First-principles data

| Crystal | Symmetry | Case | Functional | Remark | Result |
|---|---|---|---|---|---|
| IGZO | No. 10 | Zn antisite on the In site, with its cations ordered, on the In site with 6 O neighbours at a mean 2.19 Å, net spin 2 μB at charge +1 and 1 μB at charge 0 | HSE06 + one-dimensional multiphonon theory | other routes probably dominate; such values missed their lab check badly, and real capture can be far faster | direct non-radiative multiphonon capture cross-section for holes at 300 K, defect initially in charge state 0 5.7e-18 cm²; direct non-radiative multiphonon capture cross-section for holes at 150 K, defect initially in charge state 0 2.6e-18 cm²; direct non-radiative multiphonon capture cross-section for holes at 450 K, defect initially in charge state 0 8.3e-18 cm²; Cp (300 K, direct multiphonon capture, defect charge q = 0 before capture) 4.6e-11 cm³/s; activation energy of the hole capture cross section near 300 K for charge state 0 0.03 eV |
| wurtzite gallium nitride | No. 186 | Ge atom occupying a N lattice site, net spin 2 μB at charge +1 and 1 μB at charge 0 | HSE06 + one-dimensional multiphonon theory | from an extrapolated curve; such values missed their lab check badly, and real capture can be far faster | direct non-radiative multiphonon capture cross-section for holes at 300 K, defect initially in charge state 0 1.3e-17 cm²; direct non-radiative multiphonon capture cross-section for holes at 150 K, defect initially in charge state 0 7e-18 cm²; direct non-radiative multiphonon capture cross-section for holes at 450 K, defect initially in charge state 0 3.2e-17 cm²; Cp (300 K, direct multiphonon capture, defect charge q = 0 before capture) 1.3e-10 cm³/s; activation energy of the hole capture cross section near 300 K for charge state 0 0.04 eV |
| diamond cubic silicon | No. 227 | S at a substitutional site, net spin 1 μB at charge +1 and 0 μB at charge 0 | HISS + one-dimensional multiphonon theory with HSE06 coupling | from an extrapolated curve; other routes probably dominate; such values missed their lab check badly, and real capture can be far faster | direct non-radiative multiphonon capture cross-section for electrons at 300 K, defect initially in charge state +1 1.9e-16 cm² |
| monoclinic zirconia | No. 14 | Te atom occupying an O lattice site, on the O site with 3 Zr neighbours at a mean 2.09 Å, net spin 1 μB at charge +1 and 0 μB at charge 0 | DD-r2SCAN + one-dimensional multiphonon theory with HSE06 coupling | it has rearranged away from the named sites; one charge is never the lowest (negative U); other routes probably dominate; such values missed their lab check badly, and real capture can be far faster | direct non-radiative multiphonon capture cross-section for electrons at 300 K, defect initially in charge state +1 1.5e-21 cm² |
| monoclinic hafnium oxide | No. 14 | Ag atom occupying a Hf lattice site, net spin 0 μB at charge -1 and 1 μB at charge -2 | HSE06 + one-dimensional multiphonon theory | the host also self-traps holes; other routes probably dominate; such values missed their lab check badly, and real capture can be far faster | direct non-radiative multiphonon capture cross-section for holes at 300 K, defect initially in charge state -2 2.2e-16 cm²; direct non-radiative multiphonon capture cross-section for holes at 150 K, defect initially in charge state -2 1.2e-16 cm²; direct non-radiative multiphonon capture cross-section for holes at 450 K, defect initially in charge state -2 4.6e-16 cm²; Cp (300 K, direct multiphonon capture, defect charge q = -2 before capture) 1.4e-09 cm³/s; activation energy of the hole capture cross section near 300 K for charge state -2 0.04 eV |
| 4H-SiC | P63mc | interstitial Ag, net spin 0 μB at charge +1 and 1 μB at charge 0 | r2SCAN + one-dimensional multiphonon theory with HSE06 coupling | one charge is never the lowest (negative U); one vibration describes it poorly; other routes probably dominate; such values missed their lab check badly, and real capture can be far faster | direct non-radiative multiphonon capture cross-section for holes at 300 K, defect initially in charge state 0 1.1e-24 cm² |
| β-Si3N4 | P63/m | Au on Si's site, net spin 1 μB at charge 0 and 0 μB at charge -1 | HSE06 + one-dimensional multiphonon theory | the spin is unsure; from an extrapolated curve; near or past the s-wave limit, so it only shows fast capture; depends on where the coupling is taken; such values missed their lab check badly, and real capture can be far faster | direct non-radiative multiphonon capture cross-section for holes at 300 K, defect initially in charge state -1 1.2e-14 cm²; direct non-radiative multiphonon capture cross-section for holes at 150 K, defect initially in charge state -1 1.6e-14 cm²; direct non-radiative multiphonon capture cross-section for holes at 450 K, defect initially in charge state -1 1.3e-14 cm²; Cp (300 K, direct multiphonon capture, defect charge q = -1 before capture) 1.4e-07 cm³/s; activation energy of the hole capture cross section near 300 K for charge state -1 0.00 eV |
| β-Ga2O3 | C2/m | vacancy of O next to interstitial H, on the O site with 3 Ga neighbours at a mean 1.91 Å, net spin 1 μB at charge +2 and 0 μB at charge +1, in a metastable form at charge +1 | r2SCAN + one-dimensional multiphonon theory with HSE06 coupling | one charge is never the lowest (negative U); the pair isn't bound at some charges; the host also self-traps holes; from an extrapolated curve; the repulsion is overstated; such values missed their lab check badly, and real capture can be far faster | direct non-radiative multiphonon capture cross-section for holes at 300 K, defect initially in charge state +1 1.6e-20 cm² |
| α-alumina | - | Br atom occupying an O lattice site, net spin 2 μB at charge +3 and 1 μB at charge +2 | HSE06 + one-dimensional multiphonon theory | one charge is never the lowest (negative U); the spin is unsure; the repulsion is overstated; such values missed their lab check badly, and real capture can be far faster | direct non-radiative multiphonon capture cross-section for holes at 300 K, defect initially in charge state +2 4.7e-23 cm²; direct non-radiative multiphonon capture cross-section for holes at 450 K, defect initially in charge state +2 3.6e-22 cm²; Cp (300 K, direct multiphonon capture, defect charge q = +2 before capture) 3.8e-16 cm³/s; activation energy of the hole capture cross section near 300 K for charge state +2 0.14 eV |
| α-quartz SiO2 | P3221 | Hg on Si's site, net spin 0 μB at charge 0 and 1 μB at charge -1, in a metastable form at charge 0 | HSE06 + one-dimensional multiphonon theory | a lower electronic state was found; other routes probably dominate; depends on where the coupling is taken; such values missed their lab check badly, and real capture can be far faster | direct non-radiative multiphonon capture cross-section for holes at 300 K, defect initially in charge state -1 7e-18 cm²; direct non-radiative multiphonon capture cross-section for holes at 150 K, defect initially in charge state -1 8.6e-18 cm²; direct non-radiative multiphonon capture cross-section for holes at 450 K, defect initially in charge state -1 8.6e-18 cm²; Cp (300 K, direct multiphonon capture, defect charge q = -1 before capture) 4e-11 cm³/s; activation energy of the hole capture cross section near 300 K for charge state -1 0.00 eV |